cinnabar-type HgSe [P3221] / DFT-r2SCAN / calculated density: 8.32 g cm⁻³ / signed distance to the hull of all other phases (positive above): -156 meV/atom / cohesive energy E_c: 1.75 eV atom⁻¹ [experimental value: HgSe (F-43m): cohesive energy 1.78 eV per atom (heats of formation); HgSe (sphalerite, F-43m): density 8.25 g/cm³]
Ca2Rh3Ir3B4 [No. 10] / DFT-r2SCAN / calculated density: 10.63 g cm⁻³ / signed distance to the hull of all other phases (positive above): 11 meV/atom / cohesive energy E_c: 6.21 eV atom⁻¹ / electronic density of states at the Fermi level N(E_F): 0.17 per eV per atom
InGa2Al3As6 [No. 21] / DFT-r2SCAN / net magnetic moment μ: 0.00 Bohr magnetons per atom
CuMoO4-III / r2SCAN+U+rVV10 / max. atomic moment: 0.72 μB / μ_0M_s: 0.00 T / E(lowest non-FM order) − E(FM): -12 meV per magnetic atom
Sr2OF2 [P-3m1], (0001) surface / DFT-r2SCAN / surface energy σ: 0.35 J/m²
Sc2WSi2 [No. 127] / DFT-r2SCAN / calculated density: 6.43 g cm⁻³ / signed distance to the hull of all other phases (positive above): 84 meV/atom / cohesive energy E_c: 5.68 eV atom⁻¹ / electronic density of states at the Fermi level N(E_F): 0.49 per eV per atom
Ti2IrSn [No. 139] / DFT-PBEsol / average surface energy of the equilibrium crystal shape: 1.27 J/m² / surface area fraction of the dominant form on the equilibrium crystal shape: 43 % / ECS flatness: 1.84 / Wulff shape elongation: 1 / ECS sphericity: 0.87 / formation energy ΔE_f for a 5 nm crystallite: -0.377 eV atom⁻¹
Cs3Sc7Zr3S15 [Cm] / DFT-r2SCAN / signed distance to the hull of all other phases (positive above): 48 meV/atom / electronic density of states at the Fermi level N(E_F): 0.25 per eV per atom
CuNiO2 [I41/amd] / r2SCAN+U / heat of formation: -0.95 eV atom⁻¹
AlHf7Ge15O44(AsO4) [P1] / DFT-r2SCAN / net magnetic moment μ: 0.00 Bohr magnetons per atom
rock-salt HfN [No. 225] / DFT-PBEsol / net magnetic moment μ: 0.00 Bohr magnetons per atom
LaIr2 [No. 227], elements: metals / DFT-r2SCAN / minimum anti-site pair energy: 4.65 eV
GeSi2O6 [No. 60] / r2SCAN+rVV10 / atomic volume: 8.1 Å³ per atom
Zr7Sn15TaMoO48 [P1], (-111) surface / DFT-r2SCAN / surface energy σ: 1.21 J/m²
CaAl3 [No. 11], nonmagnetic calculation / DFT-r2SCAN / B_0: 56 GPa
Ca2AlO3Cl [No. 129] / r2SCAN+rVV10 / heat of formation: -3.25 eV atom⁻¹